Computed values

hexagonal MgS (magnesium sulphide) [P63mc, hexagonal] by LDA -> calculated smallest direct gap 3.210 eV
rock-salt barium monoxide by LDA (VWN) -> calculated smallest direct gap 1.966 eV; vs measured: smallest direct gap = 3.98 eV (NaCl type, single crystal, 2 K, direct gap at X point)
HfGeO4 [Cmmm] by GW (G0W0 from PBEsol) -> calculated smallest direct gap 3.189 eV
SiS2-type beryllium chloride, (001) plane strained biaxially by +2.4% by HSE03 -> calculated smallest direct gap 7.963 eV